With rev-vdW-DF2, we obtain for substitutional Ir on the Rh site 3.3 Å below the Si-terminated (011) surface of MnP-type RhSi (b < a < c setting) (remark: this method missed its lab check on pure metals) an E_sub (Ir replacing Rh, solid Ir and Rh as references) of 0.27 eV. With ωB97X-D3(BJ), we obtain for the transition state of the gas-phase ligand exchange Pt(acac)2 + SiH2Cl2 → PtH(acac) + SiHCl2OC(CH3)(CHC(CH3)(O)) (singlet path; acac: acetylacetonate) a magnitude of the imaginary vibrational frequency of 154 cm^-1, an additional inter-reactant Pt–Si bond distance of 2.90 Å, a MBO of the extra Pt–Si bond between the two reactants of 0.17 and a Hirshfeld charge of the first reactant fragment of 0.07 e. With DD-RSH-CAM, we obtain for Y on Mg's site in Mg3CdTe4 (P-43m) (an ordered alloy) (remark: the carriers may be the host's own; spin-orbit coupling matters here, and is left out; this method missed its lab check) an E(-/+) - E_VBM of 2.92 eV and an E_CBM - E(-/+) of 0.44 eV. Calculations on a Hᵢ-Sr_Hf pair in m-hafnium(IV) oxide (lowest formation energy configuration for each q) with HSE06 (remark: not checked against measurements) yield an E_f(strained) − E_f(unstrained) for q = -1 at E_F = E_VBM, hydrostatic ΔV/V_0 = -1.5% of 264 meV, an E_f(strained) − E_f(unstrained) for q = -1 at E_F = E_VBM, hydrostatic ΔV/V_0 = +1.5% of -272 meV, a change in defect formation energy at -2% biaxial strain in the (001) plane for charge state -1, with the Fermi level at the VBM of 663 meV, a change in defect formation energy at +2% biaxial strain in the (001) plane for charge state -1, with the Fermi level at the VBM of -595 meV, a strain-induced shift in formation energy for charge state q = -1 with E_F at the valence band maximum, uniaxial stress along [100], ε = -1% of 124 meV and a strain-induced shift in formation energy for charge state q = -1 with E_F at the valence band maximum, uniaxial stress along [100], ε = +1% of -135 meV. With PBEsol ΔSCF on r2SCAN+rVV10 geometries, we obtain for a surface Pd atom (bonded to 9 Pd, and to W of the adsorbate; 0.1 Å below the adsorbate-free surface's top heavy atom) beside reacted W(CO)6 (split into C5O5W (on Pd) and CO (on Pd)) on bare Pd(111) (coverage 0.95 per nm²) (remark: its lab check passed, but had no case like this; other products may be lower) a BE(Pd 3d5/2) relative to the Fermi edge with single-line experimental calibration of 335.49 eV and a XPS chemical shift of Pd 3d5/2 from the substrate component of 0.41 eV. With r2SCAN+rVV10, we obtain for the 4-cation-layer rutile (P42/mnm) SnO₂(110) slab in vacuum (2×1 cell, 1 × (O → 2 Cl) on each face, 43 Å² cell) (remark: the same calculation in HSE06 missed its lab check; the k-mesh can miss a band edge) an ionisation energy I from bulk E_v (mean of top and bottom faces) of 8.66 eV. Calculations on planar layered-hexagonal BeO, constrained flat (no applied stress or strain) with LDA yield a cell length a of 2.683 Å and a lattice parameter c of 4.790 Å. Calculations on a Hg_Mg center in MgO (magnesium monoxide) (Fm3̄m) (N↑ − N↓ equivalent to 1 μB at q = +1 and 0 μB at q = 0) with DD-r2SCAN (remark: such barriers missed their lab check, and real ones can be far lower) yield a height of the crossing point above the initial-state minimum in the configuration coordinate diagram, hole capture at q = 0 of 0.18 eV and a ΔE_b for h⁺ capture (Marcus), initial charge state 0 of 0.11 eV. With one-shot HSE06 on r2SCAN+rVV10 orbitals and geometries, we obtain for a freestanding (101)-oriented ZrO₂ thin film 8 cation layers thick, cut from the ferroelectric orthorhombic Pca2_1 phase (polar axis along c, 1×2 cell, F⁻ adsorption on the positive face and F-for-O substitution on the negative face, 1 of each per 74 Å² cell) (remark: not checked against measurements; includes the effect of the field from its faces' net charge; the bare film is only metastable) an energy change ΔE on adding charges to the faces of the bare film by uptake of HF and loss of H₂O (per pair, negative when favoured) of -4.973 eV. Calculations on a V_O-V_O pair in monoclinic gallium sesquioxide (charge +1, spin 1/2, on the O site with 3 Ga at a mean 1.91 Å and the O site with 3 Ga at a mean 1.87 Å, about C1 symmetry, nucleus: Ga with 2 O at 1.90 to 1.92 Å and 1 Ga at 2.56 Å, with the most spin) with HSE06 (remark: this charge is never the stable one; the sign means little, as η is near 1) yield a C_Q(⁶⁹Ga) of 42.8 MHz and a η of 0.91. Calculations on an O atom (bonded to 1 In and 3 Zn at 1.93 to 2.15 Å) in amorphous oxide of In and Zn in the atomic ratio 1:2 (undefected host, quenched structure no. 7) with r2SCAN (remark: such values missed their lab check; a learned potential made the glass) yield a ¹⁷O quadrupole coupling C_Q (eQV_zz/h) of 2.29 MHz and a quadrupole asymmetry parameter η of 0.40. Calculations on the band of the Mo-O stretch of O bonded to Mo and Si (mixed with the Si-O stretch of O bonded to Mo and Si; one mode per cell) at the reacting site before the step O-MoCl4* + AlMe3 → O-MoMeCl3* + AlMe2Cl (earlier: MoCl5 binds at O-H and loses Cl as HCl) on Q³ α-cristobalite SiO₂(101) surface (4.9 SiOH nm⁻²) (in-plane cell area of 1.6 nm²) with r2SCAN+rVV10 (remark: not checked against measurements) yield a surface-normal component of the infrared intensity per cell of 370 km/mol. Calculations on an O atom (bonded to 1 In, 1 Ga and 2 Zn at 1.87 to 2.32 Å) in In-Ga-Zn oxide (amorphous, 1:3:2 metal atomic ratio) (undefected host, quenched structure no. 8) with r2SCAN (remark: such values missed their lab check; a learned potential made the glass; the sign means little, as η is near 1) yield a ¹⁷O quadrupole coupling C_Q (eQV_zz/h) of -2.10 MHz and a quadrupole asymmetry parameter η of 0.92. With B3LYP-D4/C-PCM, we obtain for the aqueous cleavage of the Si-O bond of Si(OH)3-OGe(OH)3 (a cluster model of SiGe's oxide) by OH⁻ with N(CH3)4⁺ (3 further explicit waters, etchant at 1 mol/L, its parts already together, associative path) (remark: this method missed its lab check) a Gibbs free energy at 25 °C of the upper point relative to the lower point (points taken from the ωB97M-V barrier) of 64.9 kJ mol⁻¹. Calculations on Al(CH3)3 adsorbed on Al-terminated D023-ZrAl3(110) with optB88-vdW//rev-vdW-DF2 (remark: the same calculation in rev-vdW-DF2 missed its lab check on binding energies; some starts fell apart, so it may be short-lived) yield a G_ads (harmonic), 10 Pa, 200 °C of 0.23 eV, a G_ads (harmonic), 10 Pa, 300 °C of 0.51 eV and a G_ads (harmonic), 10 Pa, 400 °C of 0.79 eV. Calculations on the O atom (of those within 4 Å) whose 1s level changes most at an O vacancy (charge +2) in In-Ga-Zn oxide (amorphous, 3:2:1 metal atomic ratio) with r2SCAN with half a core hole (remark: such values missed their lab check; a learned potential made the glass; some sites aren't minima in HSE06; some sites include a lasting rearrangement of the glass) yield a shift of the O K-edge absorption centroid relative to the same atom without the defect, mean over the 3 sites bonded to 3 In of -0.21 eV, a defect-induced shift of the O K-edge XANES centroid for the same atom (mean of the 4 sites with 3 In + 1 Ga coordination) of 0.09 eV, a shift of the O K-edge absorption centroid relative to the same atom without the defect, mean over the 3 sites bonded to 4 In of -0.01 eV, a defect-induced shift of the O K-edge XANES centroid for the same atom (mean of the 3 sites with 1 In + 2 Ga coordination) of -0.31 eV, a ΔE_centroid(O K-edge), defect minus pristine at the same atom, mean of 5 sites bonded to 1 In, 1 Ga and 1 Zn of -0.09 eV and a ΔE_centroid(O K-edge), defect minus pristine at the same atom, mean of 3 sites bonded to 1 In, 1 Ga and 2 Zn of -0.29 eV. Calculations on gaseous CF3SH (name: trifluoromethanethiol) with binary-encounter-Bethe (BEB) theory on G0W0 levels//ωB97X-D3(BJ) (remark: not checked against measurements) yield an electron energy E_max at peak ionization cross section of 97 eV. With LAK on r2SCAN geometries, we obtain for a hydroxyl's O at interstitial H (charge -1; with two electrons trapped on metals) in In-Ga-Zn oxide (amorphous, 2:1:1 metal atomic ratio) (remark: such values missed their lab check; a learned potential made the glass; most sites may ionize in a larger cell; some sites aren't minima in HSE06; most sites include a lasting rearrangement of the glass; most sites are probably less stable than at charge +1) a size of the quadrupole coupling C_Q of ¹⁷O, mean over the 4 sites where it's bonded to 1 In, 1 Ga and 1 Zn of 5.98 MHz and a mean absolute nuclear quadrupole coupling constant C_Q of oxygen-17 across the 4 sites bonded to 1 indium and 2 zinc neighbours of 4.81 MHz. Calculations on a V_Se-In_Zn pair in zinc-blende ZnSe (F4̄3m) (lowest formation energy configuration for each q) with HSE06 (remark: not checked against measurements) yield a charge-state +1 relaxation volume, Fermi level pinned to the valence band edge of 7.3 Å^3, a relaxation volume (charge state +1, electron reservoir at the CBM) of 18.9 Å^3, a linear strain dependence of the formation energy under in-plane biaxial tension on (001), defect charge +1, Fermi level pinned at the valence band edge of -24 meV/%, a lowest slope of formation energy vs. tensile strain among defect orientations, uniaxial stress along [110], charge +1, Fermi level at the valence band maximum of -20 meV/% and an upper limit over orientations of the formation energy vs. tensile strain slope, uniaxial stress along [110], charge +1, Fermi energy at the valence band edge of -4 meV/%. Calculations on the oxidative addition of PH₃ to Pt(CH₃)₂(cod) in the gas phase, giving PtH(CH₃)₂(PH₂)(cod) (cod: 1,5-cyclooctadiene) with PW6B95-D3(BJ)//ωB97X-D3(BJ) (remark: the same calculation in ωB97M-V missed its lab check on transition metals' reaction enthalpies; a species has a lower, rearranged form; the path may end in a higher isomer of the product) yield a ΔH_rxn at 298 K of 47.8 kJ mol⁻¹. With r2SCAN+rVV10, we obtain for the reaction N(surface) + 3 HCl(g) → 3 Cl(surface) + NH3(g) on initially bare c-TaN(100), with 5.2 N per nm² each exchanged for 3 Cl (surface area of 0.77 nm² per cell) (remark: not checked against measurements; a rebuilt layer, which a real surface needn't reach; r2SCAN+rVV10's magnetism here may be an artefact; the slab may be too thin; the starting surface has a lower form) a mean reaction energy between zero coverage and this coverage of -3.34 eV and a coverage-averaged reaction energy, 2.6 nm⁻² → this coverage of -1.98 eV. Calculations on the ligand transfer F* + AlCl(CH3)2 → CH3* + AlFCl(CH3), which hands CH3 to a top Zr atom (originally bonded to 6 F; already with 2 CH3 in place of as many F) on (100)-oriented β-ZrF₄ surface (surface area of 1.54 nm² per cell) with HSE06-D3(BJ)//r2SCAN+rVV10 (remark: r2SCAN+rVV10 missed its lab check on barriers; a higher saddle may lie on the way; a lower path may exist; the barrier may be largely the molecule's release from another site; the saddle may be that of another motion) yield a transition state energy with respect to the separated reactants of 0.62 eV. Calculations on Ca on Y's site next to Si on Y's site in cubic Y2O3 (Ia-3) (charge 0, on the Y site with 6 O at 2.25 to 2.33 Å) with r2SCAN (remark: such values missed their lab check) yield an O 1s E_B(defective) − E_B(pristine) in the initial-state picture for an atom 3.6 Å from the defect centre of 0.66 eV, an O 1s E_B(defective) − E_B(pristine) in the initial-state picture for an atom 3.8 Å from the defect centre of -0.53 eV, an O 1s E_B(defective) − E_B(pristine) in the initial-state picture for an atom 4.0 Å from the defect centre of -0.33 eV and an O 1s E_B(defective) − E_B(pristine) in the initial-state picture for an atom 4.2 Å from the defect centre of -0.24 eV. Calculations on Bi diffusion by exchange with a vacancy in Al1 N2 Ti1 (I4₁/amd) (alloy with ordered site occupancy, diffusing atom at a N lattice site, forming a pair with a missing N atom) with RPBE on r2SCAN geometries (remark: not checked against measurements; activation energies built on it missed their lab check) yield a migration energy in the (001) plane of 3.20 eV, an upper bound on the migration barrier for three-dimensional diffusion of 3.26 eV and an energy of the highest solute–vacancy exchange transition state above the lowest-energy solute–vacancy pair of 2.38 eV.